First-principles data

* Ge2Bi2S5, nanosheet, at the lattice parameters of Ge2Bi2Se5: revTPSS harmonic mean of the directional hole effective masses 0.829 m₀
* intermetallic Zr4Ti3Al5V4 in I4mm: PBEsol formation energy per atom -0.19 eV/atom
* intermetallic Mg2TiCd in P4/mmm: MACE-MPA-0 (machine-learned potential) lowest zone-center optical phonon frequency (negative if imaginary) 130.0 cm-1
* intermetallic Fe7Ni in Pmmm: EAM (force field) average volume per atom 11.5 Å³/atom
* intermetallic Ba4Cu2Au in P1, Cm ordering: optB88-vdW DOS near E_F (about ±0.4 eV) 0.701 states/eV per atom
* intermetallic TaCo3Al2 in P4/mmm: PBEsol (remark: without LO-TO splitting) highest optical phonon frequency at Γ 382 cm-1
* FeMoF6 in R-3, on the lattice of CuMoF6: AM05 calculated energy band gap 0.00 eV
* ordered In0.5Al0.5S0.25Te0.75 in P3m1: LDA calculated minimum direct band gap 0.358 eV